Calculated properties

According to TASK on r2SCAN+rVV10 geometries, O-doped 2H-WSe2 (P63/mmc, 6.25% of Se sites substituted, 2.0×10²¹ cm⁻³) (bulk layered material, ordered neutral dopants, lattice constants fixed at pristine r2SCAN+rVV10 values, SOC neglected) (remark: not checked against measurements) has a CB velocity ratio (doped/undoped, corrected for zone folding, at the EF expected for 1 e⁻ per dopant) of 0.83, a spectral weight retained by the unfolded CB at the energy that one electron per dopant would fill it to of 70 %, a site-projected CB weight on O (at the filling level for 1 electron/dopant) of 2.2 % and a percentage contribution of the replaced atom to the undoped conduction band, at the level it would fill to if each dopant gave one electron of 2.3 %.
According to r2SCAN+rVV10, the etch step (*CH2)Si(CH3)3 + HF(g) → *CH3 + SiF(CH3)3(g) (HF breaking the last Si-C back bond) on hydroxylated α-cristobalite SiO2(101) (4.9 OH/nm², single silanols) (computational cell spanning 1.63 nm² in the surface plane) has an energy of the highest occupied state of the initial slab, referenced to vacuum of -7.14 eV, a vacuum-referenced lowest unoccupied eigenvalue of the slab prior to the step of -1.37 eV and a change in surface-normal dipole per cell at the TS vs. the pre-reaction surface (outward positive) of 0.38 e Å.
According to LDA, C-doped monoclinic HfO2 (P21/c) with C on 3.12% of anion sites and charge-compensating vacancies on 3.12% of O sites (relaxed lattice, Hf32C2O60 simulation cell) (remark: not checked against measurements) has a calculated band gap Eg (counting any defect levels) of 2.40 eV.
At the HISS level, an O vacancy near the interface of amorphous Al2O3 on monolayer MoS2 (2.6 Å into the amorphous Al2O3 from interface 2, at a site bonded to 3 Al) (remark: one site in one model; one charge is only metastable; the same calculation in HSE06 missed its lab check) shows an E(+1/0) − Ev, 1L-MoS2 of 2.31 eV.
At the one-shot HSE06 on r2SCAN+rVV10 orbitals and geometries level, a free-standing (001)-cut slab of Pbca TiO2 (brookite) containing 6 layers of metal atoms (1 oxygen per 50 Å² of each face exchanged for 2 chlorine apiece, indices for lattice parameters 9.2, 5.4 and 5.1 Å) (remark: not checked against measurements) shows a surface energy σ (mean of both faces, relative to the crystal and free HCl and H2O at 0 K) of 0.43 J m⁻², a reaction energy ΔEr of the pristine film with HCl, releasing H2O, per O replaced by 2 Cl (negative if favourable) of -1.593 eV and an ionization energy shift with respect to the bare film (referenced to the bulk band edge, average of both faces) of 1.06 eV.
According to DD-RSH-CAM, the Re_Si defect in zinc blende Ge0.5Si0.5 (remark: unreliable, as a larger cell changes the relaxation energy greatly) has a lattice reorganization energy λ (e⁻ capture, initial q = 0) of 0.11 eV.
According to PBEsol, the band of the bend of OH bonded to two Al (mixed with the bend of OH bonded to two Al and Ti; the 3rd highest in wavenumber of 3 such; 2 modes per cell) at the reacting site after the step O-SiMe3* + TiCl4 → O-TiCl3* + SiMe3Cl (earlier: SiMe3(NMe2) binds at O-H and loses NMe2 as HNMe2) on hydroxylated α-Al2O3(0001) slab bearing 15.3 bridging OH per square nanometer of surface (cell covering 1.4 square nanometres) (remark: not checked against measurements; the product may have lower forms; less sure, as it couples to atoms that were held) has an infrared band strength per cell for out-of-plane polarisation of 26 km/mol.
At the r2SCAN on HSE06 geometries level, Te_P–H_i in zinc blende gallium(III) phosphide (charge +1, spin 1/2, about Cs symmetry, nucleus: Ga with 4 P at 2.36 to 2.62 Å, with the most spin) (remark: this charge is never the stable one) shows an integrated spin magnetization in the atom's Voronoi volume of 0.248 electrons.
According to HSE06 (relaxed in HSE06), a-InGaZnO4 (cooled at 3 K/ps) with interstitial Cl (site average, EF at the conduction-band edge, referenced to ½Cl2) (remark: a learned potential made the glass; not checked against measurements) has a formation energy at charge -1 of -0.67 eV.
At the ωB97M-V/C-PCM//B3LYP-D4 level, Si–N bond cleavage in the silicon nitride cluster model Si(NHSiH3)3-NH2 by two HF molecules in aqueous solution (3 additional explicit water molecules, 1 M preassociated etchant, associative pathway) (remark: this method missed its lab check) shows a free energy of the adduct intermediate relative to the isolated reactants at 25 °C of -36.8 kJ/mol.
At the HSE06 level, a vacancy on the Si site near the interface of SiO2 and relaxed Si0.25Ge0.75 (001) (at a depth of 2.4 Å in the Si0.25Ge0.75 from interface 1, with 2 Ge + 2 Si as nearest neighbors) (remark: one site in one model; includes a wider rearrangement of the stack; not converged with the cell's size; this method missed its lab check) shows a vertical trap level above EV of Si0.25Ge0.75, charge state -1 → -2 of 0.88 eV, an E_relax after vertical transition (-1 → -2) of 0.36 eV, a vertical trap level above EV of Si0.25Ge0.75, charge state -2 → -1 of 0.27 eV, an E_relax after vertical transition (-2 → -1) of 0.25 eV and a configuration-coordinate difference ΔQ between the -1 and -2 charge states of 4.0 amu^½ Å.
According to r2SCAN, the Co_i defect in zirconium disilicide (ZrSi2) [Cmcm] (remark: not checked against measurements) has a solution energy of Co relative to bulk Co of -1.26 eV.
According to r2SCAN, carborundum (SiC) [P6_3mc] (6H polytype, [2-1-10] uniaxial tension, all other stress components zero) has a Cauchy stress at 1% tensile strain of 4.85 GPa, a Cauchy stress at 2.5% tensile strain of 11.7 GPa, a Cauchy stress at 5% tensile strain of 21.8 GPa, a Cauchy stress at 7.5% tensile strain of 30.5 GPa, a Cauchy stress at 10% tensile strain of 37.8 GPa and a Cauchy stress at 12.5% tensile strain of 43.8 GPa.
At the LAK on r2SCAN geometries level, Zr-doped GaN (P63mc, 1.39% of Ga sites substituted, 6.1×10²⁰ cm⁻³) (periodic dopants in the neutral charge state, lattice vectors of the r2SCAN-relaxed undoped host, spin-orbit effects omitted) (remark: not checked against measurements) shows an impurity potential seen by electrons 0.65 eV from EC at a crystal momentum transfer of 0.40 Å⁻¹ (rms matrix element × V_cell) of 47 eV Å³.
At the r2SCAN level, a Zn atom (neighbours O at 1.87, 1.94, 1.98 and 2.01 Å; nearest metal In at 3.05 Å; 2.19 Å from the defect) at an O vacancy (charge +2; the missing O was bonded to 2 In, 1 Ga and 1 Zn; nearest metals Zn at 2.2 Å, Ga at 2.3 Å, In at 2.5 Å, In at 2.5 Å and Ga at 3.2 Å) in amorphous In-Ga-Zn-O (In:Ga:Zn = 4:1:1) (remark: such values missed their lab check; a learned potential made the glass; includes a lasting rearrangement of the glass) shows a C_Q(⁶⁷Zn) of -20.7 MHz and an electric field gradient asymmetry parameter of 0.80.
According to LAK on r2SCAN geometries, InAlP2 (P-4m2) with Si on 1.56% of the P sites (3.4×10²⁰ cm⁻³) (ordered alloy, periodic array of neutral dopants, at the undoped r2SCAN lattice, no spin-orbit coupling) (remark: not checked against measurements) has an EC at 0.21 of ΓZ minus E_CBM (undoped host) of 0.137 eV, a Δ energy of the conduction valley 0.21 of the way from Γ to Z above the CBM, doped vs. undoped of 0.000 eV, an energy of the R conduction valley above the CBM, undoped host of 0.323 eV and a change in the R-point conduction valley energy measured from the band edge due to doping of 0.001 eV.
At the r2SCAN+rVV10 level, a surface Ta atom (bonded to 10 Ta, and to C and F of the adsorbate; 0.1 Å above the adsorbate-free surface's top heavy atom; one of 3 alike) beside reacted hexafluorobutadiene (split into 4 × F (on Ta) and C4F2 (on Ta)) on adsorbate-free Ta(110) (adsorbate coverage of 0.81 per nm²) (remark: other products may be lower) shows a shortest Ta-Ta bond distance of 2.83 Å, a longest Ta–Ta bond of 3.33 Å, a distance from surface Ta to the bonded C atom of the adsorbate of 2.21 Å and a distance from surface Ta to the bonded F atom of the adsorbate of 2.25 Å.
At the r2SCAN+rVV10 level, AsH3 on aminated monoclinic-phase HfO2(001), 3.8 μ₂-NH2 and 3.8 μ₂-OH per nm² (molecular adsorption, coverage 0.95 nm⁻²) (remark: the surface is metastable, as it has a lower form) shows a surface preparation energy (distortion to the adsorption geometry) of 0.07 eV, a ΔE_def of the adsorbate of 0.01 eV, an interaction energy of the deformed adsorbate and surface of -0.53 eV, a change in nonlocal dispersion energy on adsorption of -0.23 eV, a change in zero-point energy upon adsorption of 0.05 eV and a maximum adsorbate vibrational wavenumber (harmonic approximation) of 2221 1/cm.
At the RPBE on rescaled r2SCAN geometries level, C bound to the Si vacancy in nickel disilicide (NiSi2) [Fm-3m] (remark: not checked against measurements) shows a log10 of the vacancy-to-host-atom ratio at which half of the carbon is trapped at 100 °C of -11.9, a log10 of the vacancy-to-host-atom ratio at which half of the carbon is trapped at 400 °C of -6.5 and a log10 of the vacancy-to-host-atom ratio at which half of the carbon is trapped at 800 °C of -4.0.
According to PBEsol on r2SCAN geometries, Sc impurity in titanium monocarbide (TiC) [Fm-3m] (Δμi ≤ 0 and vacancy E_f ≥ 0 as the only bounds on the rich limits, no limits from other compounds) (remark: the same calculation in r2SCAN missed its lab check; this route is in doubt) has an activation energy for Ti-vacancy-mediated diffusion at equilibrium under Ti-rich conditions, referenced to the most stable site of 10.74 eV and an equilibrium Ea for Ti-vacancy-assisted diffusion from the ground-state site, C-rich of 10.07 eV.
According to r2SCAN on HSE06 geometries, Cu on Zn's site next to Na on Zn's site in wurtzite ZnO [P63mc] (charge 0, spin 1, about Cs symmetry, nucleus: O with 1 Cu at 1.93 Å and 3 Zn at 1.99 to 2.02 Å, 1.93 Å from the atom with the most spin) (remark: in a test radical the isotropic part was over 25% off the all-electron value) has an a_iso(¹⁷O) of -8.94 MHz and an A_dip(¹⁷O) (A∥ = A_iso + 2A_dip) of 4.50 MHz.
According to LAK on r2SCAN geometries, an H that isn't a hydroxyl's at an O vacancy holding one H (charge 0; with one electron trapped on metals) in amorphous oxide of Ga and Zn in the atomic ratio 1:2 (remark: not checked against measurements; a learned potential made the glass; such forms are almost never the stable ones; some sites may ionize in a larger cell; some sites aren't minima in HSE06) has a mean ¹H A_iso over 24 sites of 56 MHz, a lowest ¹H A_iso among 24 sites of -1.0 MHz, a maximum isotropic ¹H hyperfine coupling constant over 24 sites of 265 MHz, a standard deviation (1σ) of the ¹H isotropic hyperfine coupling constant over 24 sites of 68 MHz, an isotropic ¹H hyperfine constant averaged over the 4 sites coordinated by 1 Ga of 56 MHz and an isotropic ¹H hyperfine coupling, mean over the 11 sites where it's bonded to 1 Ga and 1 Zn of 35 MHz.
According to r2SCAN, an O atom (bonded to 3 In and 1 Ga at 1.91 to 2.45 Å) in amorphous In-Ga-Zn-O (In:Ga:Zn = 3:2:1) (sample 7, generated by quenching, no defect introduced) (remark: such values missed their lab check; a learned potential made the glass; the sign means little, as η is near 1) has a ¹⁷O quadrupolar coupling constant C_Q of -4.02 MHz and an electric field gradient asymmetry parameter of 0.95.
At the HSE06 on r2SCAN+rVV10 geometries level, a free-standing SnO2(110) thin film (rutile, P42/mnm, 2 cation layers) (before adsorption) (remark: this method missed its lab check; the k-mesh can miss a band edge) shows an IE from the bulk valence band edge (two-face mean) of 9.22 eV.